At the LDA+U level, As replacing Cu in copper(I) oxide (Pn-3m, no. 224) (1 in 16) (remark: doubtful: the moment doesn't fit the electron count, so bands are partly filled on this k-mesh) shows a net magnetic moment of the simulation cell (spin only) of 1.851 μ_B and a largest atomic spin magnetic moment of 0.317 μ_B. At the PBEsol level, the (001) surface plane of intermetallic Sr2Pd2In3 (C2/m, no. 12) (7.0 Å film) shows a work function of 4.0 eV. According to SCAN+rVV10, a neutral In vacancy defect in InGaAl2N4 (indium gallium aluminum nitride) (Amm2, no. 38) (32-atom cell, from the pure elements) (remark: doubtful: it includes the strain energy of another functional's geometry) has a formation enthalpy of 5.5 eV. According to HSEsol, intermetallic Ta2Ru5Rh (Amm2, no. 38) has a DOS within ~0.4 eV of EF of 0.713 states/eV per atom and an alloy formation enthalpy from the P63/mmc parent compounds TaRh3 and TaRu3 of -12.02 meV per atom. At the r2SCAN level, Ta substituting for Ti in TiMn3Ir2Al2 (P-4m2) (1 in 4) (remark: doubtful) shows a DOS within ~0.4 eV of EF of 0.718 states/eV per atom, a spin polarization ratio near the Fermi energy of -46.45 %, a net magnetic moment of the simulation cell (spin only) of 37.7 μ_B and a largest atomic spin magnetic moment of 3.480 μ_B. According to HSE06, the (110) surface plane of Zr2Pt3Si4 (zirconium platinum silicide) (Cmce, no. 64) (10.1 Å film) has a DOS within ~0.2 eV of EF of 0.249 states/eV per atom. According to HSE06, the (100) surface plane of intermetallic La4CoBi2 (I4/mmm, no. 139) (9.9 Å film) has a DOS within ~0.2 eV of EF of 0.724 states/eV per atom. At the SOGGA level, intermetallic Mg5Pt3 (P-1, no. 2) shows a DOS within ~0.4 eV of EF of 0.352 states/eV per atom. According to HSE06, the (11-20) surface of Li2Nb2Se3S (P3m1) (8.6 Å film) has a calculated band gap of 0.4 eV. At the PBEsol level, Br substituting for S (next to 4 Sn and 2 Sr) in SrSnS2 (Pmc21) (1 in 16) (remark: doubtful) shows a ΔE_sub of 0.3 eV. According to HSE03, the (100) surface plane of SrCuZnGe2 (strontium copper zinc germanide) (P4/nmm, no. 129) (6.4 Å film) (remark: doubtful: it includes the strain energy of another functional's geometry) has a surface energy of 0.8 J m⁻². At the HSE06 level, Pb replacing Bi in AsBi2La6Te3 (P-1, no. 2) (1 in 6) shows a DOS within ~0.4 eV of EF of 0.336 states/eV per atom. At the PBEsol level, the (11-20) surface plane of calcium nitride hydride (R-3m, no. 166) (14.1 Å film) shows an IP of 2.9 eV. According to r2SCAN+D3(BJ), Zr3Ti2S10 (zirconium titanium sulfide) (C2/m, no. 12) (remark: without LO-TO splitting) has a highest Γ-point phonon frequency of 374 cm^-1. At the PBEsol level, Br substituting for S (2-fold site) in RbFeS2 (C2/m) (1 in 20) shows a lattice parameter a of 8.518 Å, a lattice parameter b of 11.43 Å, a lattice parameter c of 5.170 Å, an avg. dopant–NN distance (2 neighbors) of 2.426 Å and a change in cell volume per atom of 1.296 %. According to MACE-MPA-0 (machine-learned potential), BaLaAsSe (R3m) has a bulk elastic modulus of 49 GPa.